When a Cr_Si center in alpha-quartz silica (defect charge -1, electron spin 3/2, point symmetry ~C2) is calculated with HSE06, the net unpaired spin on all chromium atoms combined is 2.75 electrons, the net unpaired spin on all oxygen atoms combined is 0.21 electrons and the net unpaired spin on all silicon atoms combined is 0.03 electrons.

When the initial uptake of tetraisopropoxohafnium with no inhibitor on wurtzite CoO(0001) with 5.7 bridging OH per nm² (a model of cobalt's native oxide) versus amorphous SiO2 with 4.1 OH per nm² (P_prec = 10 Pa) is calculated with transition-state theory on optB88-vdW//r2SCAN+rVV10 (no better than guessing on published processes) (remark: r2SCAN+rVV10 missed its lab check on sticking probabilities; first steps on ideal surfaces, not a film's selectivity; one patch of a glass that a learned potential made; the slab has a lower form; this approach missed its lab check on selectivity; this method nearly closes the oxide's gap; uptake on oxidised Co may be too high), the log₁₀ of the uptake selectivity ratio, oxidized Co over SiO2, at 150 °C is 0.0, the log₁₀ of the uptake selectivity ratio, oxidized Co over SiO2, at 250 °C is 0.0 and the log₁₀ of the uptake selectivity ratio, oxidized Co over SiO2, at 350 °C is 0.0.

When the aqueous cleavage of the Si-O bond of Si(OSiH3)3-OH (a cluster model of SiO2) by water (helped by H3PO4) (3 further explicit waters, etchant at 1 mol/L, an alternative to the lowest path found, associative path) is calculated with ωB97M-V/SMD//B3LYP-D4 (remark: this method missed its lab check), the overall free-energy barrier ΔG‡ (25 °C, largest climb from the reactants or any earlier minimum) is 80.7 kJ mol⁻¹.

When InP (F-43m) with Si replacing 3.12% of the In atoms (6.1×10²⁰ cm⁻³) (regular array of uncharged dopant atoms, r2SCAN+rVV10-optimized cell of the undoped host, spin-orbit effects omitted) is calculated with TASK on r2SCAN geometries (remark: not checked against measurements), the number of free electrons donated by each dopant atom is 1.

We ran B3LYP-D4/C-PCM on the intermediate in the aqueous cleavage of the Si-O bond of Si(C2H5)(OH)2-OSiH3 (a cluster model of a low-k film or a silane's monolayer) by H3PO4 (3 further explicit waters, etchant at 1 mol/L, associative path; at this point: adduct) and found that its Si–O(leaving group) distance is 1.652 Å.

We ran ωB97M(2)//PBE0-D3(BJ) on the gas-phase reaction ZnMe(NHiPr) → ZnHMe + HN=CMe2 (remark: not checked against measurements) and found that its heat of reaction at 298 K (ΔH, negative if exothermic) is 99.4 kJ mol⁻¹.

When a Ga atom (bonded to 4 O; 2.92 Å from the defect) at interstitial H (charge +1; as a hydroxyl; nearest metals In at 2.8 Å, In at 2.8 Å, Ga at 2.8 Å, In at 2.9 Å and Ga at 2.9 Å) in low-density non-crystalline InGaZnO4 (mass density 4.75 g/cm³) is calculated with LAK on r2SCAN geometries (remark: such values missed their lab check; a learned potential made the glass), the ⁷¹Ga NMR quadrupolar coupling parameter C_Q is 14.2 MHz.

We ran ωB97M-V//PBE0-D3(BJ) on the gas-phase reaction In(NEtMe)3 → InH(NEtMe)2 + MeN=CHMe (remark: not checked against measurements) and found that its one-step enthalpic barrier at 298 K is 137.7 kJ mol⁻¹, its single-step barrier height in Gibbs free energy at 298 K and 1 bar is 140 kJ mol⁻¹, its single-step barrier height in Gibbs free energy at 500 K and 1 bar is 142 kJ mol⁻¹ and its single-step barrier height in Gibbs free energy at 700 K and 1 bar is 143 kJ mol⁻¹.

When one CO molecule in SiO2 glass with six Si atoms per OH group (represented by Si36O75H6) (guest in the most stable position of one cell, its centre 3 Å from the nearest atom of the empty glass, nearest guest–host pair O–O at 3.06 Å) is calculated with r2SCAN on r2SCAN+rVV10 geometries (remark: not checked against measurements; the glass is a bond-switching model), the binding energy of the dissolved species in the host (free gas as zero, negative if bound) is -0.03 eV.

We ran RPBE//rev-vdW-DF2 on SiCl3F* on Si-terminated TaSi2(10-12) (remark: the same calculation in rev-vdW-DF2 missed its lab check) and found that its energy of adsorption (negative = exothermic) is 0.22 eV and its energy of formation from HF(g), SiH4(g), HCl(g) and H2(g) is -3.00 eV.

When polar Pca2₁ Hf0.5Zr0.5O2 containing Sc on 6.25% of cation sites together with compensating O-site vacancies on 1.56% of O sites (σ = 0, single SQS configuration, Hf15Zr15Sc2O63) is calculated with r2SCAN+rVV10, the mass density is 7.966 g/cm3 and the effective IR-active phonon frequency is 309 cm-1.

When a Si atom (in C6H17N3Si; bonded to 3 N, and to 2 W of the surface) of reacted SiH(NMe2)3 (split into C6H18N3Si (on W) and H (on W)) on uncovered (110) face of tungsten (adsorbed at an areal density of 0.88/nm²) is calculated with r2SCAN ΔSCF on r2SCAN+rVV10 geometries (remark: not checked against measurements; other products may be lower), the core-level Si 2p3/2 binding-energy shift (relative to Si bonded to H and 3 N in gaseous SiH(NMe2)3, after adding the adsorbate-free surface's work function) is -0.05 eV, the initial-state part of the Si 2p3/2 shift (relative to Si bonded to H and 3 N in gaseous SiH(NMe2)3, after adding the adsorbate-free surface's work function) is 2.58 eV and the final-state (screening) part of the Si 2p3/2 shift (relative to Si bonded to H and 3 N in gaseous SiH(NMe2)3, after adding the adsorbate-free surface's work function) is -2.63 eV.

When AlH(CH3)2Br* → Al(CH3)2Br* + H* on the Al-terminated Al3Ta(110) surface is calculated with r2SCAN+rVV10//rev-vdW-DF2 (remark: the same calculation in rev-vdW-DF2 missed its lab check), the ETS − EIS, with the adsorbed reactant as initial state is 0.23 eV.

We ran RPBE//rev-vdW-DF2 on HCOOH* → HCOO* + H* on Ru(0001) precovered with 9.8 CO/nm² (lateral cell area: 1.02 nm²) and found that its ETS − EIS, with the adsorbed reactant as initial state is 1.05 eV, its reverse reaction barrier with respect to separately adsorbed products is 1.03 eV and its ETS(covered) − ETS(clean), both relative to the gas phase is 0.76 eV.

We ran HSE06 on a stack of amorphous Al2O3 on ZnO(11-20) (heterointerface 1) (remark: one small model of the interface; this method missed its lab check) and found that its valence band discontinuity, Ev(ZnO) − Ev(amorphous Al2O3) is -0.28 eV and its conduction band offset, EC(a-Al2O3) − EC(ZnO) is 3.19 eV.

We ran HSE06 on C substituting for Se in free-standing monolayer 1T-HfSe2 (remark: such sites, shapes and spins missed their lab check) and found that its spin magnetic moment per supercell, charge state 0 is 0.0 Bohr magnetons, its distance from C to the nearest Se atom, charge state q = 0 is 2.07 Å, its net Bader charge of C in the 0 charge state is -1.51 e, its spin magnetic moment per supercell, charge state -2 is 0.0 Bohr magnetons, its distance from C to the nearest Hf atom, charge state q = -2 is 2.06 Å and its net Bader charge of C in the -2 charge state is -1.76 e.